{"formula": "ordered ScOI0.5Br0.5", "sg": "C2/m", "xc": "HSE06", "calculated bandgap in the monolayer limit [eV]": 3.77}
{"formula": "Tl2TiTeO6", "sg": "R3", "xc": "HSE06", "calculated bandgap in the monolayer limit [eV]": 3.33}
{"formula": "HfTeSe4", "sg": "C2/m", "xc": "HSE06", "calculated bandgap in the monolayer limit [eV]": 1.50}
{"formula": "Cu(NO3)2 (cupric nitrate)", "sg": "P-1", "xc": "HSE06", "calculated bandgap in the monolayer limit [eV]": 3.46}
{"formula": "CoMn2O6", "sg": "P-31m", "xc": "HSE06", "calculated bandgap in the monolayer limit [eV]": 3.00}
{"formula": "ZrNI (zirconium nitride iodide)", "sg": "Pmmn", "xc": "HSE06", "calculated bandgap in the monolayer limit [eV]": 2.30}
{"formula": "VOF3 (vanadyl trifluoride)", "sg": "Cmc2_1", "xc": "HSE06", "calculated bandgap in the monolayer limit [eV]": 4.70}
{"formula": "Cu2Se (cuprous selenide)", "sg": "C2/m", "xc": "r2SCAN+rVV10", "calculated bandgap in the monolayer limit [eV]": 0.00}